Calculated properties

We ran CCSD(T)//ωB97X-D3(BJ) on gaseous CuClBr (name: bromochlorocopper) and found that its VIE is 10.59 eV. When gaseous Mg(allyl)2 (name: bis(allyl)magnesium) is calculated with PBE0-D3(BJ)//ωB97X-D3(BJ) (remark: not checked against measurements), the VIE is 7.41 eV, the adiabatic IE is 7.13 eV, the adiabatic electron affinity EA_ad (anion undergoes rearrangement) is 0.38 eV and the VDE of the rearranged anion is 1.18 eV. When gaseous Rh(iPr-amd)(CO) (name: carbonyl(N,N'-diisopropylacetamidinato)rhodium) is calculated with r²SCAN-D4//ωB97X-D3(BJ) (remark: not checked against measurements), the VIE is 6.80 eV, the adiabatic IE is 6.57 eV, the EA_v is 0.87 eV, the adiabatic EA is 1.33 eV and the negative-ion vertical detachment energy is 1.79 eV. When gaseous ScI2 (name: scandium diiodide) is calculated with ωB97M-V//ωB97X-D3(BJ) (remark: not checked against measurements; unsure, as CCSD(T) disagrees), the VIE is 7.59 eV and the adiabatic IE is 7.21 eV. When gaseous GaI2 (name: gallium diiodide) is calculated with CCSD(T)//ωB97X-D3(BJ) (remark: not checked against measurements), the VIE is 8.10 eV, the adiabatic IE is 7.33 eV and the adiabatic EA is 3.19 eV. When gaseous GaHEt2 (name: diethylhydridogallium) is calculated with ωB97M-V//ωB97X-D3(BJ), the VIE is 9.13 eV. When gaseous RuO2F (name: fluorodioxoruthenium) is calculated with PBE0-D3(BJ)//ωB97X-D3(BJ) (remark: not checked against measurements; the double hybrid and the other functionals disagree), the VIE is 10.86 eV. We ran ωB97M-V//ωB97X-D3(BJ) on gaseous In(OMe)3 (name: trimethoxoindium) (remark: not checked against measurements) and found that its VIE is 9.94 eV, its adiabatic IE is 8.93 eV, its EA_v is 0.23 eV, its adiabatic EA is 1.54 eV and its negative-ion vertical detachment energy is 2.70 eV. We ran PBE0-D3(BJ)//ωB97X-D3(BJ) on gaseous IrO4 (name: iridium tetroxide) (remark: not checked against measurements; the double hybrid and the other functionals disagree) and found that its VIE is 10.39 eV. We ran r²SCAN-D4//ωB97X-D3(BJ) on gaseous CoOCl2 (name: dichlorooxocobalt) (remark: not checked against measurements) and found that its VIE is 11.20 eV, its first adiabatic ionization energy (cation relaxes to a rearranged structure) is 11.30 eV, its EA_v is 3.27 eV and its negative-ion vertical detachment energy is 4.52 eV. When gaseous MoHF (name: fluorohydridomolybdenum) is calculated with CCSD(T)//ωB97X-D3(BJ) (remark: not checked against measurements), the VIE is 8.66 eV, the adiabatic IE is 8.59 eV, the adiabatic EA is 1.34 eV and the negative-ion vertical detachment energy is 2.23 eV. When gaseous MoOF4 (name: tetrafluorooxomolybdenum) is calculated with B2GP-PLYP-D3(BJ)//ωB97X-D3(BJ) (remark: not checked against measurements), the VIE is 14.68 eV, the adiabatic IE is 13.16 eV, the EA_v is 2.65 eV, the adiabatic EA is 3.27 eV and the negative-ion vertical detachment energy is 3.63 eV.